First-principles data

formula	symmetry	system	method	remark	result	expt.
K<sub>2</sub>CuIrH<sub>6</sub> (potassium copper iridium hydride)	No. 164	-	DFT (PBEsol)	-	compression modulus 27 GPa	-
Pt<sub>4</sub>Ge (platinum germanide)	No. 65	-	HSE06 hybrid DFT	-	calculated electronic band gap 0.00 eV	-
In<sub>3</sub>Ga<sub>2</sub>Al<sub>2</sub>Sb<sub>7</sub> (indium gallium aluminum antimonide)	No. 119	-	DFT (PBEsol)	-	enthalpy of formation -0.08 eV atom⁻¹	-
Sn<sub>4</sub>Se<sub>5</sub>S<sub>3</sub>	No. 8	-	DD-r²SCANH	-	calculated electronic band gap 1.44 eV	-
CdTl4P4S	R3m	at 1 GPa	r2SCAN meta-GGA	-	calculated electronic band gap 0.00 eV	-
Zr-Ti-Au compound Zr<sub>2</sub>TiAu	No. 123	(100) plane strained biaxially by -0.8%	HSE06 hybrid DFT	-	atomic volume 19.8 Å³ per atom	-
CoPt	Pmma	-	HISS	not the ground state	calculated electronic band gap 0.00 eV	CoPt (P4/mmm): band gap 0 eV (metallic, no gap)
ZnCd<sub>2</sub>Al<sub>3</sub>Bi<sub>3</sub>Se<sub>3</sub>	No. 8	-	DFT (PBEsol)	-	lowest q = 0 optical phonon frequency ν<sub>opt</sub> (minus sign if imaginary) 35.16 cm-1	-
Ba<sub>4</sub>CaS<sub>5</sub> (barium calcium sulfide)	No. 166	-	MACE-MPA-0 (machine-learned potential)	-	compression modulus 45 GPa	-
Nb<sub>4</sub>S<sub>3</sub>Se<sub>5</sub>	No. 156	-	rVV10	-	atomic volume 22.0 Å³ per atom	-
Y2Mn4Sn3Si	Amm2	-	SevenNet-l3i5 (machine-learned potential)	not the ground state	G<sub>VRH</sub> 29.92 GPa; E<sub>Hill</sub> 79.18 GPa; maximum phonon frequency at Γ (simulation cell) 348.6 cm-1; ΔH<sub>mix</sub> relative to YMn<sub>2</sub>Si<sub>2</sub> (I4/mmm) and YMn<sub>2</sub>Sn<sub>2</sub> (I4/mmm) 2.114 meV/atom; Poisson's ratio (Voigt–Reuss–Hill average) 0.323; polycrystalline P-wave velocity 4.091 km s⁻¹	-
MgIn<sub>2</sub>SnO<sub>6</sub> (magnesium indium tin oxide)	No. 146	+1% strain along the [1-100] axis, no transverse cell relaxation	r2SCAN meta-GGA	-	mean nearest-neighbor separation 2.072 angstrom; minimum first-shell coordination distance d<sub>min</sub> of O 2.045 angstrom; maximum first-shell O–neighbour separation r<sub>max</sub> 2.285 angstrom	-